Computed values

When the aqueous cleavage of the Si-Ge bond of Si(OH)3-GeH3 (a cluster model of SiGe) by water (helped by H3PO4) (3 further explicit waters, etchant at 1 mol/L, associative path) is calculated with ωB97M-V/C-PCM//B3LYP-D4 (remark: this method missed its lab check), the Gibbs energy of the product complex relative to the separated reactants (25 °C) is -60.0 kJ/mol.

When SrZrO3 in the perovskite structure with 1 In and 1 F substituting for Zr and O, respectively, per 8 f.u. (most stable configuration found, fully relaxed, P1 symmetry, pseudocubic a ≤ b ≤ c, clamped single-domain values at 0 K) is calculated with PBEsol (remark: not checked against measurements; the cell is polar, so this may be a frozen ferroelectric's response), the permittivity between fields of ±1 MV/cm (along c) is 35.8, the polarization induced by 1 MV/cm (along c) is 3.08 μC/cm² and the energy density stored at 1 MV/cm (along c) is 1.54 J/cm³.

We ran r2SCAN on Re on W's site in amorphous Ru46W28N26 (mean over sites) (remark: not checked against measurements; a learned potential made the glass; only 2 sites gave a value) and found that its substitution energy (against bulk Re and bulk W) is 0.67 eV.

We ran r2SCAN on vacancy-assisted scandium migration in NbN in P-6m2, hexagonal (replacing niobium, with a niobium-site vacancy as its partner) and found that its Bader charge of Sc (in the lowest state) is 1.68 e, its magnetic moment of Sc (in the lowest state) is 0 μB, its relaxation volume (in the lowest state) is -4.1 Å³, its shortest Sc-N distance (in the lowest state) is 2.22 Å and its shortest Sc-Nb distance (in the lowest state) is 2.85 Å.

We ran r2SCAN with HSE06 band edges on vanadium (V, which isn't a vacancy) on Cd's site in zinc-blende CdS in F-43m (remark: less sure for a partly filled d or f shell; this method missed its lab check) and found that its transition level above valence band (+1/0) is 1.93 eV and its transition level below conduction band (+1/0) is 0.18 eV.

We ran LAK on r2SCAN geometries on an O atom (bonded to 4 Zn; to 1 In and 3 Zn without the defect; 2.93 Å from the defect) at an O vacancy with one H 4.0 Å away (charge -1; as H on metal; the missing O was bonded to 4 Zn; the metals nearest to the vacant site are In at 1.9 Å, Zn at 2.0 Å, Zn at 2.0 Å, Zn at 2.0 Å and In at 3.2 Å) in amorphous indium-zinc oxide (1:5 In:Zn) (remark: such values missed their lab check; a learned potential made the glass; it may ionize in a larger cell; metals trap two of the electrons, and in HSE06 such forms are almost never as stable as charge +1) and found that its quadrupole coupling C_Q of ¹⁷O is -1.65 MHz.

We ran RPBE on Co in fcc Rh (at the Σ3 (111)[1-10] coherent twin STGB) (boundary loaded with 1.33 solute atoms per nm²) (remark: the same calculation in r2SCAN missed its lab check) and found that its segregation energy from its most stable site in bulk Rh (negative if bound) (most stable site) is -0.07 eV.

We ran LDA on r2SCAN+rVV10 geometries on a free-standing (-111) film of 6 cation layers cut from monoclinic (P21/c) Hf0.5Zr0.5O2 (Hf and Zr in alternate planes, bare, doped with 1 N for O and 1 F for O per 44 Å² cell, dopants in the second cation layer) (remark: not checked against measurements) and found that its solution energy (taking up HF and NH3 and giving off H2O) is 1.453 eV per N and its change on doping in the vacuum-level step (face near the dopants minus far face) is 0.08 eV.

When Si-H bond cleavage in Si(SiH3)3-H (Si cluster model) by aqueous HF (6 additional explicit H₂O, etchant at 1 mol L⁻¹, associative reaction path) is calculated with PBE0-D3(BJ)/SMD//B3LYP-D4 (remark: this method missed its lab check), the Gibbs energy of the reactant complex relative to the separated reactants (25 °C) is 27.6 kJ/mol, the Gibbs energy of the intermediate relative to the separated reactants (adduct, 25 °C) is 88.2 kJ/mol, the Gibbs energy of the second transition state relative to the separated reactants (Si-H breaks and H transfer, 25 °C) is 92.1 kJ/mol and the Gibbs energy of the product complex relative to the separated reactants (25 °C) is 0.0 kJ/mol.

When the gas-phase ligand exchange Sn(N(CH3)2)4 + Si2H6 → SnH(N(CH3)2)3 + CH3N(CH3)SiH2SiH3 is calculated with r2SCAN-D4//ωB97X-D3(BJ) (remark: not checked against measurements), the activation enthalpy at 298 K (from separated reactants, singlet path) is 21.0 kJ/mol.

When the tellurium–vacancy pair (Te_Si–V_Si) in diamond cubic Si (most favourable atomic arrangement for each defect charge) is calculated with HSE06 (remark: the spin is unsure), the transition level above the valence band top at a hydrostatic volume change of -1.5% (+1/0) is 0.532 eV, the transition level above the valence band top at a hydrostatic volume change of +1.5% (+1/0) is 0.513 eV, the transition level above the valence band top at -2% biaxial strain in the (001) plane in the most favourable orientation (+1/0) is 0.658 eV, the transition level above the valence band top at +2% biaxial strain in the (001) plane in the most favourable orientation (+1/0) is 0.429 eV, the transition level above the valence band top at -1% strain under uniaxial stress along [110] in the most favourable orientation (+1/0) is 0.582 eV and the transition level above the valence band top at +1% strain under uniaxial stress along [110] in the most favourable orientation (+1/0) is 0.503 eV.

When a Ga atom (neighbours O at 1.89, 1.94, 1.99 and 2.00 Å; H at 1.66 Å; nearest metal Zn at 3.14 Å; 1.66 Å from the defect) at an O vacancy with one H 2.2 Å away (charge -1; as H on metal; the missing O was bonded to 2 Ga and 1 Zn; the metals nearest to the vacant site are Ga at 1.6 Å, Zn at 1.7 Å, Ga at 2.7 Å, Zn at 3.1 Å and Zn at 3.2 Å) in a-In–Ga–Zn–O with cation ratio In:Ga:Zn = 1:1:2 is calculated with LAK ΔSCF on r2SCAN geometries (remark: not checked against measurements; a learned potential made the glass; metals trap two of the electrons, and in HSE06 such forms are almost never as stable as charge +1; includes a lasting rearrangement of the glass; without the cell's charged background, about 0.2 eV higher per unit of positive charge), the core-level Ga 2p binding-energy shift (relative to its element's mean in the defect-free film) is -0.13 eV.

We ran r2SCAN on Si migration by the interstitial mechanism in Ta2AlC in P63/mmc and found that its magnetic moment of Si (at the transition state) is 0 μB, its relaxation volume (at the transition state) is 10.1 Å³, its shortest Si-Al distance (at the transition state) is 2.38 Å and its shortest Si-Ta distance (at the transition state) is 2.58 Å.

When the reaction IrCp(CO)2* → Ir(cyclo[CCHCHCHCH])(CO)2* + H* on Ir(111) precovered with 5.6 CO per nm² (1.61 nm² cell) is calculated with rev-vdW-DF2, the C-H distance in the transition state (breaking bond) is 1.52 Å, the magnitude of the transition state's imaginary frequency (rigid slab) is 642 cm-1, the net Bader charge on the adsorbate in the transition state is -0.06 e and the zero-point correction to the forward barrier is -0.14 eV.

When an O atom (bonded to 3 In and 1 Zn; 3.37 Å from the defect) at an O vacancy (charge +2; the missing O was bonded to 3 In and 1 Zn; nearest metals In at 2.2 Å, In at 2.4 Å, Zn at 2.7 Å, In at 2.7 Å and Zn at 2.9 Å) in amorphous In-Ga-Zn oxide (In:Ga:Zn = 3:1:1) is calculated with r2SCAN (remark: such values missed their lab check; a learned potential made the glass), the quadrupole coupling C_Q of ¹⁷O is 1.63 MHz and the field-gradient asymmetry η is 0.77.

We ran RPBE at r2SCAN's lattice on the beryllium–sulfur complex (Be_Ga–S_As) in CuAu-type In0.5Ga0.5As (In and Ga in alternate (001) planes (the real alloy is mostly random), charge 0, Cs symmetry, local vibrational mode: the 2nd highest of 3) and found that its harmonic wavenumber (64-site cell, one k-point) is 459 cm-1.